Calculated properties

La2Pt4In3Sn (space group P-4m2); r2SCAN meta-GGA; PDOS(E_F) of tin 5p orbitals per eV per atom of Sn: 0.32
monoclinic Na₂Mn₂VSe₆ (space group C2/m, monoclinic); r2SCAN meta-GGA; PDOS(E_F) of manganese 3d orbitals per eV per atom of Mn: 0.064; PDOS(E_F) of vanadium 3d orbitals per eV per atom of V: 0.76; PDOS(E_F) of selenium 4p orbitals per eV per atom of Se: 0.14